Calculated properties

Within LDA, Cr2Ag6O8BrCl in P4mm, No. 99 (-3% uniaxial strain along [100], other dimensions held) is found to have an energy relative to the unstrained cell of 5.954 meV/atom and a uniaxial stress, positive in tension of -4.112 GPa.

Within WC, the platinum nickel silicide PtNiSi2 in Pmc2_1, No. 26 (+2% uniaxial strain along [010], other dimensions held) (remark: doubtful: it includes the strain energy of another functional's geometry) is found to have an energy relative to the unstrained cell of 10.87 meV/atom.

Within rev-vdW-DF2, a freestanding sheet of SnGeSeTe (+1.6% uniaxial strain along a shortest lattice vector, other dimensions held) is found to have an energy relative to the unstrained cell of 1.315 meV/atom and a uniaxial stress, positive in tension of 1.199 N/m.

the scandium indium aluminum nitride ScInAl2N4 in I-4, No. 82 (-1% biaxial strain in the (001) plane) was studied in LDA, where its energy relative to the unstrained cell equals 1.431 meV/atom and its mean in-plane stress, positive in tension equals -1.917 GPa.